Calculated properties

| Compound | Space group | Case | Functional | Result |
|---|---|---|---|---|
| Bi | No. 194 | - | PBE | D(E) averaged from about 0.2 eV below to about 0.2 eV above E<sub>F</sub> 0.604 states/eV per atom; average Fermi velocity 12.43 10⁵ m/s |
| HfMoCN | No. 160 | - | SCAN | D(E) averaged from about 0.2 eV below to about 0.2 eV above E<sub>F</sub> 0.372 states/eV per atom; average Fermi velocity 5.397 10⁵ m/s |
| Al<sub>2</sub>CuSn | No. 12 | at 0.5 GPa | PBE | D(E) averaged from about 0.2 eV below to about 0.2 eV above E<sub>F</sub> 0.408 states/eV per atom; average Fermi velocity 10.48 10⁵ m/s |
| NbSe<sub>2</sub> | - | two-dimensional structure | rSCAN | D(E) averaged from about 0.2 eV below to about 0.2 eV above E<sub>F</sub> 0.854 states/eV per atom |